## HF assisted by trifluoroacetic acid at T = 235 °C and P = 3000 Pa
B3LYP-D3(BJ) saddle energies with OrbMol vibrations in Eyring rates results
remark: the pressure is the additive's, beside 1,000 Pa of HF
fraction of the nitride etch rate due to the additive: 0.97
base-10 logarithm of the selectivity for nitride: 4.47